Calculated properties

At the DFT-r2SCAN level, Sr3Ag2In [#123] shows an elastic modulus c11 of 47.8 GPa, an elastic modulus c12 of 22.2 GPa, an elastic modulus c13 of 22.4 GPa, an elastic modulus c33 of 49.7 GPa, an elastic modulus c44 of 18.7 GPa and an elastic modulus c66 of 19.8 GPa.

According to r²SCAN+rVV10, C9H8CuN4O3 [#2] has an elastic modulus c11 of 25.5 GPa, an elastic modulus c12 of 8.2 GPa, an elastic modulus c13 of 9.2 GPa, an elastic modulus c22 of 31.2 GPa, an elastic modulus c23 of 24.3 GPa and an elastic modulus c33 of 32.8 GPa.

According to r²SCAN+rVV10, cadmium phosphinate (Cd(H2PO2)2) [#15] has an elastic modulus c11 of 29.0 GPa, an elastic modulus c12 of 22.3 GPa, an elastic modulus c13 of 16.9 GPa, an elastic modulus c22 of 49.9 GPa, an elastic modulus c23 of 18.3 GPa and an elastic modulus c33 of 40.4 GPa.

At the DFT-r2SCAN level, VW4Mo [#12] shows an elastic modulus c11 of 498 GPa, an elastic modulus c12 of 181 GPa, an elastic modulus c13 of 198 GPa, an elastic modulus c22 of 512 GPa, an elastic modulus c23 of 182 GPa and an elastic modulus c33 of 497 GPa.